{"formula": "Al₄Ni₃Ru", "sg": "#65", "case": "Pt_Ru, 1 in 4", "xc": "optPBE-vdW", "density of states within about 0.4 eV of the Fermi level [states/eV per atom]": 0.476}
{"formula": "NbTiGe (101̄0)", "sg": "#189", "case": "17.8 Å film", "xc": "PBEsol", "work function [eV]": 4.2}
{"formula": "Cs2RhF4Cl2", "sg": "I4/mmm", "case": "(100) surface, 6.9 Å film", "xc": "PBEsol", "net magnetic moment [μB per atom]": 0.1}
{"formula": "AuLa₂ (0 0 1)", "sg": "#62", "case": "4.7 Å film", "xc": "SG4", "work function [eV]": 2.4}
{"formula": "Ga₅Mn₂ (1 0 0)", "sg": "#127", "case": "13.0 Å film", "xc": "HSE06", "remark": "doubtful: it includes the strain energy of another functional's geometry", "surface energy [J/m²]": 0.8}
{"formula": "Zr2PtGe2", "sg": "P4/mbm", "xc": "BEEF-vdW", "remark": "doubtful: it includes the strain energy of another functional's geometry", "formation energy [eV per atom]": -0.8}
{"formula": "PtBiSe", "sg": "P213", "case": "Sb substituting for Bi, 1 in 8", "xc": "PBEsol", "density of states within about 0.4 eV of the Fermi level [states/eV per atom]": 0.428}
{"formula": "CuCs₅O₂Te", "sg": "#123", "case": "Zn_Cu, 1 in 4", "xc": "HSE06", "computed widest gap near the Fermi level [eV]": 1.336, "largest spin moment on one atom [μB]": 0.038}
{"formula": "Pt₅Co", "case": "slab model of the (110) surface, about 8 Å thick ({100} on the underlying cubic axes), with Ni for the outermost Co", "xc": "HSE06", "work function [eV]": 5.4}
{"formula": "TaNb4VC3", "sg": "P3m1", "case": "N substituting for C (next to 3 Nb and 3 V), 1 in 12", "xc": "PBEsol", "density of states within about 0.4 eV of the Fermi level [states/eV per atom]": 0.493}
{"formula": "FeB-type ZrGe (1 1 0)", "case": "5.1 Å film", "xc": "r2SCAN+D3(BJ)", "density of states within about 0.2 eV of the Fermi level [states/eV per atom]": 0.602}
{"formula": "Zn₃Hg₄CdS₈", "sg": "#156", "case": "Mg_Zn (site 3 of 3), 1 in 9", "xc": "r²SCAN", "lattice constant a [Å]": 4.033, "lattice constant c [Å]": 26.78, "mean distance from the doped site to its 4 nearest neighbours [Å]": 2.491, "change in volume per atom [%]": 0.640}
{"formula": "InAu₃Sc₄", "sg": "#166", "xc": "PET-MAD-S 1.6 (machine-learned potential)", "volume [Å³ per atom]": 20}
{"formula": "ordered In₀.₂₅Al₀.₇₅N", "sg": "#4", "case": "Si_N (site 1 of 4), 1 in 16", "xc": "r²SCAN", "net spin moment of the cell [μB]": 1, "largest spin moment on one atom [μB]": 0.280}
{"formula": "ScNbGe", "case": "(001) film, about 7 Å thick (on the ordered crystal's own axes)", "xc": "LDA", "density of states within about 0.2 eV of the Fermi level [states/eV per atom]": 1.002}
{"formula": "Ga₃RhCa", "sg": "#107", "case": "V_Ga⁰ (8-fold site), 25-atom cell, from the pure elements", "xc": "PBEsol", "formation energy [eV]": 1.5}
{"formula": "Ti4MoAl3", "sg": "Cm", "xc": "HSE06", "density of states within about 0.4 eV of the Fermi level [states/eV per atom]": 0.544}
{"formula": "Zn6S2TeSe3", "sg": "P1", "xc": "HSE06", "computed band gap [eV]": 2.4}
{"formula": "Cr₂Ba₃S₆", "sg": "#167", "case": "Sr_Ba, 1 in 12", "xc": "PBEsol", "remark": "not the ground state", "net spin moment of the cell [μB]": 24, "largest spin moment on one atom [μB]": 2.804}
{"formula": "wurtzite AlN", "sg": "P63mc", "case": "Nb substituting for Al, 1 in 24", "xc": "PBEsol", "substitution energy [eV]": 4.0}
{"formula": "Au₂Pt₃", "sg": "#166", "xc": "EAM (force field)", "elastic constant C44 [GPa]": 40.35, "Poisson's ratio (Hill average)": 0.396, "longitudinal speed of sound in a polycrystal [km/s]": 3.507, "transverse speed of sound in a polycrystal [km/s]": 1.453, "elastic Debye temperature [K]": 191.6}
{"formula": "La₂MgSr₈Ba", "sg": "#44", "xc": "r2SCAN+SOC", "density of states within about 0.4 eV of the Fermi level [states/eV per atom]": 1.527}
{"formula": "2H-NiBaO₃", "sg": "#194", "xc": "DD-r2SCANH", "computed widest gap near the Fermi level [eV]": 3.606, "computed gap between filled and empty levels [eV]": 3.606}
{"formula": "Li₂SO₄", "sg": "#63", "case": "N_O (2-fold site), 1 in 24", "xc": "PBEsol", "substitution energy [eV]": 5.0}